DFT results

Compound	Symmetry	Functional	Average volume per atom [Å3/atom]
lithium iridate	P2$_1$/m, #11	r2SCAN meta-GGA	8.9